Computed values

We ran evGW@r²SCAN on In4GaP3Sb2 (Imm2) and found that its theoretical energy gap is 0.60 eV. Experiment gives unstrained MgO (rock-salt, Fm-3m) a band gap of 7.8 eV (approximate). We ran LC-ωPBE on rock-salt MgO (+0.5% uniaxial strain along [111]) and found that its theoretical energy gap is 12.26 eV.